{"formula": "HfZrN", "sg": "Cmmm", "xc": "SevenNet-0 (machine-learned potential)", "heat of formation [eV atom⁻¹]": -1.26}